Task: estimate the PET-OMAD-S (machine-learned potential) result for Ag3AuHg4Te4I4 (space group Pm) (remark: doubtful: the cell and its end members may not have kept one structure).
Answer: ΔE_mix vs. Pmma AgHgTeI and Pmma AuHgTeI -0.182 meV per atom

Task: estimate the DFT-r2SCAN result for AgAu3Hg4Te4I4 (space group Pm) (remark: doubtful: it includes the strain energy of another functional's geometry).
Answer: ΔE_mix vs. Pmma AgHgTeI and Pmma AuHgTeI 5.544 meV per atom